DFT results

Formula, Symmetry, System, Theory, Remark, Result
cluster of 2 W atoms on the 2×1-reconstructed Si(100) surface with one F adsorbed on each dimer atom, -, "lowest-energy configuration found, surface reaction allowed", rev-vdW-DF2, "the same calculation in r2SCAN+rVV10 missed its lab check; an atom lies within the surface; it reacts with the surface, and a lower structure may well be missing", "energy gain per atom on clustering of isolated adatoms (positive if clustering is favourable) 1.11 eV; E_f/atom, referenced to the bulk metal 2.66 eV; per-atom atomization energy of the supported cluster, to free atoms and the bare surface 6.07 eV"
a-Ga-Zn-O (cation ratio Ga:Zn = 1:2), -, "Zn atom (neighbours O at 1.89, 1.92, 2.10, 2.23 and 2.31 Å; nearest metal Ga at 2.78 Å; 6.88 Å from the defect) at an O vacancy holding one H (charge 0; as H on metal; the missing O was bonded to 2 Ga and 1 Zn; nearest metals Zn at 1.6 Å, Ga at 1.8 Å, Zn at 3.0 Å, Ga at 3.0 Å and Zn at 3.4 Å)", HSE06 on r2SCAN geometries, not checked against measurements; a learned potential made the glass; the isotropic part lacks core polarization; this form is never the stable one in HSE06, ⁶⁷Zn isotropic hyperfine parameter A_iso -6.5 MHz; smallest-magnitude principal value of the ⁶⁷Zn hyperfine tensor -6.3 MHz; intermediate-magnitude principal value of the ⁶⁷Zn hyperfine tensor -6.6 MHz; zinc-67 principal hyperfine parameter A of largest magnitude -6.7 MHz
ionization of [Ti(C6H5O7)(OH)(H2O)2] in water to its conjugate base [Ti(C6H5O7)(OH)2(H2O)]⁻ and H⁺, -, "ligand, in any protonation state: citrate", r2SCAN-D4/SMD//B3LYP-D4 with no outer waters and a literature proton hydration energy, the same calculation in ωB97M-V/SMD missed its lab check; the method's mean absolute error on like measurements is 4.0 log units, −log K_a at 25 °C 0.7
gas-phase reaction SeCl(SMe) → SeCl + SMe, -, -, ωB97M(2)//PBE0-D3(BJ), not checked against measurements, BDE at 298 K 240.3 kJ/mol
adsorbate-free Ru(0001), -, "band of the symmetric C-H stretch of CH3 bonded to N (4 modes per cell) at the reacting site after the step Hf(NMe2)4 → Hf(NMe2)3* + NMe2*, supercell cross-section 1.0 nm²", rev-vdW-DF2, such values missed their lab check in r2SCAN+rVV10; the product may have lower forms, intensity-weighted average harmonic wavenumber 2830 1/cm
AlRu, #221, "Pt impurity, element-rich limits at μ_i = μ_i(pure element) or where a vacancy formation energy reaches zero, other compounds neglected", optB86b-vdW on r2SCAN geometries, the same calculation in r2SCAN missed its lab check; this route is in doubt, "Q (V_Al mechanism, equilibrium, Ru-rich, from the most stable site) 7.18 eV; Q (V_Al mechanism, equilibrium, Al-rich, from the most stable site) 10.95 eV"
NbLiO3, #161, "LiNbO3-type structure, in hydrostatic tension", DFT-r2SCAN, past the first instability in r2SCAN, length of the most stretched Li–O bond at 4.5% mean linear strain 2.370 Å; length of the most stretched Li–O bond at 5% mean linear strain 2.431 Å; length of the most stretched Li–O bond at 5.5% mean linear strain 2.489 Å; length of the most stretched Li–O bond at 6% mean linear strain 2.552 Å; length of the most stretched Li–O bond at 7% mean linear strain 2.692 Å; length of the most stretched Li–O bond at 8% mean linear strain 2.852 Å
baddeleyite-type HfO2, -, "As dopant on a Hf site, lowest formation energy configuration for each q", DFT-r2SCAN, not checked against measurements, "lowest diagonal component of the elastic dipole tensor in its principal axes, for charge state +1 and a Fermi level at the valence band edge (positive if it swells the crystal) -18.0 eV; elastic dipole P_mid (intermediate eigenvalue, positive for outward expansion of the crystal), charge +1, E_F = VBM -5.0 eV; largest principal value of the elastic dipole tensor in charge state +1 with the Fermi level at the VBM (positive for lattice expansion) 4.1 eV"
"3C-SiC:Ge (F-43m, [Ge] = 1.8×10²¹ cm⁻³, 3.7% of Si sites)", -, "periodic charge-neutral doping, pristine r2SCAN lattice constants, SOC not included", DFT-r2SCAN, not checked against measurements, ratio of free-carrier concentration in the host bands to dopant concentration 0.00
cubic Y2O3, -, "interstitial Mo atom, μ_i = μ_i(pure element) for every species", DFT-HSE06, a lower state may be missing; a hybrid suits this metal reservoir poorly; not checked against measurements, defect formation energy at the valence band maximum (q = +1) 0.90 eV; defect formation energy at the valence band maximum (q = 0) 5.16 eV
amorphous In-Ga-Zn-O (In:Ga:Zn = 3:2:1), -, "In atom (bonded to 4 O; to 5 O without the defect; 2.63 Å from the defect) at an O vacancy (charge 0; the missing O was bonded to 2 In, 1 Ga and 1 Zn; nearest metals Zn at 1.7 Å, Ga at 1.7 Å, In at 2.6 Å, In at 3.0 Å and In at 3.7 Å)", DFT-r2SCAN, "such values missed their lab check, which had only other elements; a learned potential made the glass", C_Q(¹¹⁵In) -382 MHz; EFG asymmetry parameter η 0.13
Cu_6 on unpassivated Ge(100) p(2×2) (buckled-dimer reconstruction), -, "most stable configuration found, no reaction with the surface", r2SCAN+rVV10, this method missed its lab check; an atom lies within the surface; may include a change of the surface itself; includes the cost of raising sunken adatoms to the surface, detachment energy of one atom to an isolated adatom 0.50 eV
electron-induced heterolytic cleavage POBr → PO⁺ + Br⁻ in the gas phase, -, -, r2SCAN-D4//ωB97X-D3(BJ), not checked against measurements, thermochemical threshold at 0 K 8.51 eV
"Hf0.5Zr0.5O2 + 12.5 at.% In + 12.5 at.% Ta (cation basis), orthorhombic Pbca, antipolar", -, "stress-free, Hf12Zr12In4Ta4O64 SQS supercell, one configuration", r2SCAN+rVV10, -, volume per cation site 33.08 Å3
A-La2O3, -, "Sn dopant on a La site, defect charge +1, O site with CN = 4, host d(O–La) = 2.37–2.45 Å", DFT-r2SCAN, such values missed their lab check, "initial-state O 1s core-level binding energy shift relative to the pristine crystal for an atom 1.6 Å from the defect center -0.20 eV; O 1s ΔBE (initial state, defective minus perfect crystal, 3-atom average at 2.2 Å from the defect center) 0.36 eV; initial-state O 1s core-level binding energy shift relative to the pristine crystal, averaged over 3 atoms at 3.8 Å from the defect center (lower value of 2 inequivalent site types at that distance) -0.06 eV; initial-state O 1s core-level binding energy shift relative to the pristine crystal, averaged over 3 atoms at 3.8 Å from the defect center (higher value of 2 inequivalent site types at that distance) 0.47 eV"
a (111) superlattice of perovskite SrTiO3 and SrZrO3, -, "2 and 2 cation planes in turn, stress-free, space group Pc, pseudocubic axes a ≤ b ≤ c, single domain at 0 K and fixed strain", DFT (LDA), the same calculation in r2SCAN+rVV10 missed its lab check; omits the quantum motion that keeps real SrTiO3 non-polar, isotropic average of the static dielectric tensor 94.4; static permittivity ε_⊥ perpendicular to the layers 70.8; static dielectric constant ε_0 in the a direction 92.8; b-axis static dielectric constant 95.1; zero-frequency relative permittivity for E ∥ c 95.1
H2S adsorbate on a clean GaN(10-10) substrate, -, "coverage 1.01 per nm², reacted: split into SH (on Ga) and H (on N), 1 S-H bond opened", r2SCAN+rVV10, -, Bader net charge of the original adsorbate -0.15 e; ΔE_vac on adsorption 0.20 eV
oxygen vacancy in amorphous In–Ga–Zn–O (In:Ga:Zn = 3:1:1), -, "sample #6, 168 atoms", r2SCAN + transition-state theory, a learned potential made the glass; not checked against measurements; the highest saddle's energy is only estimated, "log10 D_eff [cm²/s] (T = 300 °C, E_F = CBM, trapping at q = 0) -13.0; log10 D_eff [cm²/s] (T = 400 °C, E_F = CBM, trapping at q = 0) -11.3"
clean NiAl(110), -, "O atom (bonded to C; one of 2 alike) of intact adsorbed CoCp(CO)2, coverage 1.08 × 10¹⁴ cm⁻²", PBEsol ΔSCF on r2SCAN+rVV10 geometries, not checked against measurements, "core-level O 1s binding-energy shift (relative to O bonded to C in gaseous CoCp(CO)2, after adding the adsorbate-free surface's work function) -2.90 eV"
[LaF4(OH)]²⁻(aq), -, "trigonal-bipyramidal geometry, singlet state", ωB97M-V/SMD//B3LYP-D4 with no outer waters, -, lowest La–F Wiberg bond index 0.44; highest Wiberg bond index (WBI) between La and F 0.47; WBI of the La–O(hydroxide) bond 0.53
TiO2 in the rutile structure with Al on 1 of the Ti sites and F on 1 of the O sites in 8 formula units, -, "most energetically favorable configuration examined, (110) film epitaxially constrained to the SnO2 lattice, symmetry P1", DFT (LDA), not checked against measurements, computed E_g 2.28 eV
electron-induced loss of a singly charged iodine cation from gas-phase SiClI3 leaving neutral SiClI2 and 2 free electrons, -, -, CCSD(T)//ωB97X-D3(BJ), not checked against measurements, thermochemical threshold at 0 K 13.09 eV
amorphous InGaZnO4 of low density (5.24 g/cm³), -, "Ga atom (bonded to 4 O; 3.09 Å from the defect) at interstitial H (charge -1; as H on metal; nearest metals Ga at 1.5 Å, Ga at 2.8 Å, Zn at 3.0 Å, Ga at 3.1 Å and Zn at 3.7 Å)", DFT-r2SCAN, "not checked against measurements; a learned potential made the glass; usually not the lowest form at this charge; without the cell's charged background, about 0.2 eV higher per unit of positive charge; with the core hole its sign may differ", initial-state Ga 1s core-level binding energy shift relative to the Ga average in the defect-free film -0.43 eV; initial-state gallium 1s core-electron binding energy minus that of the same atom without the defect -0.10 eV
α-cristobalite SiO2(101) with a single-silanol surface concentration of 4.9 × 10¹⁴ cm⁻², -, "reaction O-H* + TiBr4 → O-TiBr3* + HBr (first ligand exchange), slab area 1.63 nm² per cell", HSE06-D3(BJ)//r2SCAN+rVV10, not checked against measurements, "binding energy of the reactant to the surface (negative if bound) -0.84 eV; net energy change from isolated reactants to isolated products -0.44 eV; energy of reaction with all products still adsorbed, relative to the isolated reactants -0.90 eV; desorption energy of the gas-phase product 0.46 eV"
amorphous In-Ga-Zn oxide (In:Ga:Zn = 5:1:3), -, "O atom (of a hydroxyl; neighbours In at 2.18 Å (which has 6 O), In at 2.19 Å (6 O), In at 2.27 Å (5 O); H at 0.984 Å; 0.98 Å from the defect) at interstitial H (charge +1; as a hydroxyl; nearest metals In at 2.3 Å, In at 2.5 Å, In at 2.6 Å, Ga at 2.6 Å and In at 3.2 Å), 1 eV broadening, energy scale calibrated to ZnO's measured peak", r2SCAN with a full core hole, not checked against measurements; a learned potential made the glass, oxygen K-edge photoabsorption cross section at peak 1 of 2 1.48 Mb; absolute height of the 2nd of 2 peaks in the oxygen K-edge absorption spectrum 0.99 Mb
calcium-doped wurtzite ZnO (8.33% of cation sites), -, "(0001) film, ε_xx = ε_yy = +1%, single SQS cell (Zn44Ca4O48), single ferroelectric domain", DFT-r2SCAN, not checked against measurements, "piezoelectric constant e33 1.61 C/m2; piezoelectric constant e31 -0.56 C/m2; piezoelectric constant e15 -0.42 C/m2; substrate-clamped piezoelectric coefficient (e31,f) -1.58 C/m2"
S segregated to the coincidence interface between Cu(111) and N-terminated wurtzite AlN(000-1), -, "interfacial solute density of one atom per 0.72 nm², 13:9 surface cells in coincidence at 13.9°, AlN side strained by -2.2% and -2.2%", DFT-r2SCAN, "this method missed its lab check; an idealized interface, with no sites tried inside the AlN; the fracture surfaces are metastable; the conductor would break within itself first; includes a transfer of charge that parted faces wouldn't have", "solute-induced change in the work of separation per solute atom in the Rice-Wang model, solute on the AlN side after fracture (negative = embrittling) -1.40 eV; change in Griffith work of interfacial separation due to the solute, per unit area, solute on the AlN free surface after cleavage -0.31 J/m²"
SiH2Cl on the Si/Ti-terminated (0001) surface of Ti5Si3, -, -, rev-vdW-DF2, the program warned about an electronic state, "d(Si_ads–Ti_surf), shortest 2.50 Å; d(Cl_ads–Ti_surf), shortest 2.67 Å; intra-adsorbate Si–H bond length 1.55 Å; intra-adsorbate Si–Cl bond length 2.15 Å"
a 4-layer stack of MoSe2 in AbA BcB AbA BcB stacking, -, "sites lettered from the bottom, anions in capitals, in an applied vertical field D/ε0, positive upward, atoms held fixed, steps are vacuum above minus below, without the applied field's own drop", rev-vdW-DF2, not checked against measurements, potential step ΔV under a vertical field of -1 V/nm -2336.3 mV; potential step ΔV under a vertical field of -0.4 V/nm -967.6 mV; potential step ΔV under a vertical field of 0 V/nm -54.9 mV; potential step ΔV under a vertical field of 0.4 V/nm 857.7 mV; potential step ΔV under a vertical field of 1 V/nm 2226.2 mV; potential step ΔV under a vertical field of 2 V/nm 4508.3 mV
the reaction cyclo[CH(O)CH2CH2CHCHCH]* + O* → cyclo[CCHCH(O)CH2CH2CH]* + OH* on W(110), -, -, RPBE//rev-vdW-DF2, -, energy barrier measured from the isolated adsorbed reactants 1.52 eV
amorphous In-Ga-Zn-O (In:Ga:Zn = 5:1:6), -, "O atom (bonded to 2 In and 2 Zn; 3.62 Å from the defect) at interstitial H (charge +1; as a hydroxyl; nearest metals Zn at 2.6 Å, Ga at 2.7 Å, Zn at 2.8 Å, Zn at 2.8 Å and In at 2.9 Å)", LAK on r2SCAN geometries, such values missed their lab check; a learned potential made the glass, ¹⁷O QCC (C_Q) -2.31 MHz
oxygen vacancy with incorporated nitrogen near the interface between amorphous Al2O3 and the amorphous InGaZnO4 beneath it, -, "in the amorphous InGaZnO4, 1.5 Å away from interface 1", DFT-r2SCAN, one site in one model; a nearby site is lower; a lower state of another sort isn't counted; a lower structure may be missing; the passivant doesn't stay bonded at the defect; the defect moves or rebonds away from this site; its depth differs with its charge; not checked against measurements, "nitrogen binding energy (positive when bound, relative to the free atom) for E_F at the top of the valence band of amorphous InGaZnO4 4.11 eV"